Ga2In2AsP2Sb [P2] by PBEsol+D3 → average volume per atom 25.3 Å3/atom